Computed values

According to r²SCAN, Y2Sc2Si2O (space group I4/mmm, No. 139) has an Y 4d contribution to N(E_F) in states per eV per Y atom of 0.50, a Sc 3d contribution to N(E_F) in states per eV per Sc atom of 0.56, a Si 3p contribution to N(E_F) in states per eV per Si atom of 0.15 and an O 2p contribution to N(E_F) in states per eV per O atom of 0.033. At the r²SCAN level, CaTaNbO6 (space group P-31c, No. 163) shows a V_zz(O) of 0.88 ×10²¹ V/m², an asymmetry parameter of the electric field gradient at O of 0.12, an absolute value of eQV_zz/h at the oxygen nucleus of 0.543 MHz and a frequency of the uppermost O NQR line of 0.163 MHz. According to r²SCAN, AgPd2Te2 (space group C2/m, No. 12) has a heat of formation of -0.19 eV/atom. At the r²SCAN level, Ho3Au3Sb4 (space group I-43d, No. 220) shows a mean Ho Bader volume of 16.9 Å³, a mean Au Bader volume of 24.8 Å³ and a mean Sb Bader volume of 28.5 Å³.